HSE06+rVV10 on r²SCAN+rVV10 geometries gives single Ta atom on free-standing ML 1T-HfS₂ with a top-bottom S vacancy pair at the shortest possible separation (remark: the same calculation in r2SCAN+rVV10 missed its lab check) a binding energy at the most stable site, relative to the free atom (positive = bound) of 6.19 eV, an energy of the transition state for crossing the sheet, with the free atom as zero of -4.03 eV, an energy at the most stable site relative to an adatom on the pristine sheet of -1.10 eV and a transition-state energy of through-layer migration, adatom on the pristine layer as reference of 1.07 eV.
transition-state theory on rev-vdW-DF2//r²SCAN+rVV10 gives (cyclopentadienyl)tris(dimethylamido)hafnium adsorbed on a full inhibitor layer of ethanethiol (bound by EtSH → C2H5S* + ½ H2; 6.1 per nm²) on bare W(110) (1.48 nm² cell, gas at 10 Pa) (remark: not checked against measurements; with estimated vibrations) a log10 of the equilibrium fractional coverage by the intact molecule at 250 °C, ignoring reactions of -13.0.
PBEsol predicts that Mo self-diffusion along the coincidence interface of Mo(110) with N-terminated wurtzite AlN(000-1) (coincidence-site match of 6:5 surface cells, θ = 19.5°, AlN strain 1.4%, -0.6%) (remark: the same calculation in r2SCAN missed its lab check; an idealized interface) has an Ea along [1̄11], with any defect formation energy included of 2.32 eV, an Ea along [11̄2], with any defect formation energy included of 2.32 eV and an activation energy in the easiest direction minus the bulk value of -1.90 eV.
RPBE on rescaled rev-vdW-DF2 geometries gives diffusion of O toward the bulk at the Al-terminated θ-CuAl₂(001) surface (θ_O = 1.4 atoms/nm², lowest surface minimum → lowest subsurface minimum ≤ 2.15 Å deep) (remark: not checked against measurements) an Ea (overall, without ZPE) of 1.85 eV.
HSE06 + Boltzmann transport with a constant mean free path predicts that Zr4NiP (P4/mcc) (r2SCAN structure) (remark: the same calculation in r2SCAN missed its lab check) has an apparent carrier concentration from the magnitude of the mean Hall coefficient at 295 K of 6.39 ×10²² cm⁻³ and a Hall mobility at 295 K normalized to a 1 nm mean free path of 0.505 cm²/(V s).
rev-vdW-DF2 predicts that Hacac adsorbed on Al/Rh-terminated RhAl(110) (Hacac: acetylacetone (enol)) (remark: this method missed its lab check) has an adsorption energy, with more negative values meaning stronger binding of -1.20 eV and a formation energy (gas-phase references: CH₄, H₂O, H₂) of 4.10 eV.
ωB97X-D3(BJ) gives gaseous Nb(NMe2)5⁺ (doublet, cation of: pentakis(dimethylamido)niobium) a zero-point energy of 11.217 eV.
r²SCAN-D4//ωB97X-D3(BJ) gives the gas-phase dissociation 4-FC6H4NH2 → C6H5FN (SMILES [NH]c1ccc(F)cc1) + H (parent molecule: 4-fluoroaniline) (remark: not checked against measurements) a bond dissociation energy (BDE) at 0 K of 3.64 eV.
PBEsol gives Bi cluster with 6 atoms on Ta(110) (not reacted with the substrate) (remark: the same calculation in r2SCAN+rVV10 missed its lab check; a larger cell may hold a lower, longer shape) an energy of the heaped or upright form less the flat-lying form of 4.88 eV.
RPBE//rev-vdW-DF2 gives the formation of Al(CH₃CH(CH₂)CH₃)Cl* and Cl* from Al(CH₃CH(CH₂)CH₃)Cl₂* on the Al₃Ta(110) surface terminated by aluminum (remark: this method puts whole depositions too far uphill) a reaction energy E_rxn, non-interacting separate adsorbates of 0.29 eV.
ωB97M-V//r²SCAN+rVV10 predicts that Zr(NMe2)4 adsorbed on Si(100)-(2×1), with one H on each dimer atom (molecular adsorption, coverage 0.85 nm⁻²) (remark: not checked against measurements) has an Ead (negative values indicate attraction to the surface) of -0.81 eV.
RPBE on rescaled rev-vdW-DF2 geometries gives inward transport of atomic fluorine at the CoSi₂ (111) facet terminated by silicon (θ_F = 4.0 nm⁻² (2 atoms/cell), least-bound adatom, IS: lowest on-surface minimum, FS: lowest subsurface minimum at depth ≤ 2.58 Å, rest of the adlayer still adsorbed) (remark: not checked against measurements; the thin clean slab is slightly more stable with its upper planes slid) an Ea (overall, without ZPE) of 4.67 eV.
r²SCAN predicts that an In atom (neighbours O at 2.13, 2.15, 2.16, 2.18, 2.19 and 2.50 Å; nearest metal Zn at 2.98 Å; 4.76 Å from the defect) at an O vacancy (charge +1; the missing O was bonded to 1 In and 2 Zn; nearest metals Zn at 1.7 Å, In at 1.9 Å, Zn at 2.3 Å, In at 3.3 Å and Zn at 3.3 Å) in melt-quenched amorphous InGaZnO₄ (quench rate 270 K/ps) (remark: not checked against measurements; a learned potential made the glass; it may ionize in a larger cell; this method's Ga and In couplings were 30 to 70% too small in two measured radicals; the isotropic part lacks core polarization; this form is never the stable one in HSE06) has an isotropic part of the ¹¹⁵In hyperfine tensor of 139 MHz, a principal ¹¹⁵In hyperfine coupling constant of least magnitude of 137 MHz, a principal value of A(¹¹⁵In) with the second-largest magnitude of 137 MHz and a largest-magnitude principal value of the ¹¹⁵In hyperfine tensor of 144 MHz.
PBEsol on rescaled r²SCAN geometries gives a freestanding [111]-oriented nanowire, 0.56 nm in diameter, of Ag (metallic silver) (Fm3̄m) (periodic cell of 10 atoms, current parallel to the wire, at 300 K) (remark: not checked against measurements; partly reconstructed from the ideal cut) a ballistic Landauer conductance of 3.00 G₀, a Sharvin conductance per unit cross section GSh/A of 0.980 ×10¹⁵ S/m², a Sharvin conductance per unit area relative to the bulk value of 1.11 and a conductivity relative to bulk at the same constant relaxation time of 0.995.
HSE06-D3(BJ)//r²SCAN+rVV10 predicts that the reaction Mo(CO)6 → Mo(CO)5* + CO at a full inhibitor layer of CF3COOH (bound by CF3COOH + NH2* → C2O2F3* + NH3; 3.4 per nm²), less one molecule per cell, on amorphous Si₃N₄ film surface with NH₂ and NH site densities of 4.3 and 4.3 nm⁻², respectively (slab cell with a surface area of 1.16 nm²) (remark: not checked against measurements; its edge-sharing tetrahedra may be unusually reactive; one patch of a glass that a learned potential made; the slab has a lower form) has an energy of the transition state with respect to the separated reactants of 0.81 eV, an energy barrier with respect to the adsorbed state of 1.48 eV, a change in transition-state energy due to the inhibitor (inhibited − uninhibited, most favorable site on each) of 0.32 eV, a reaction energy with the products still adsorbed, referenced to the separated reactants of 0.10 eV and an energy of the separated products relative to the separated reactants of 0.22 eV.
HSE06 ΔSCF on r²SCAN geometries predicts that Ge on Zr's site next to a vacancy of O in monoclinic ZrO2 (P21/c) (charge +2, on the O site with 3 Zr at 2.05 to 2.16 Å, atom: O with 1 Ge at 1.85 Å and 3 Zr at 2.19 to 2.71 Å, 1.8 Å from the defect) (remark: such values missed their lab check) has an O 1s XPS chemical shift vs. the equivalent site in the defect-free crystal of 1.02 eV and an O 1s core-level binding energy shift relative to the average over O sites in the perfect crystal of 1.27 eV.